Calculated properties

MgCaTe2 in P4/mmm by DFT (LDA) (remark: doubtful: the gap is so narrow that the bands may be crossed or inverted) -> calculated minimum vertical band gap 0.732 eV
Mn2AgAl3 in P4/mmm by PET-OMat-S (machine-learned potential) -> mean atomic volume 14.3 Å³ per atom
discandium carbide (Sc2C) in P-3m1, -0.5% biaxial strain parallel to (0001) by DFT-PBEsol (remark: without LO-TO splitting) -> maximum zone-center phonon frequency (no LO-TO splitting) 484 cm⁻¹
AgSn2 in Fm-3m by DFT-PBEsol -> mean atomic volume 24.8 Å³ per atom